Within r2SCAN, cubic TiFe (space group Pm-3m) is found to have a modulus of rigidity of 117 GPa and an E of 295 GPa.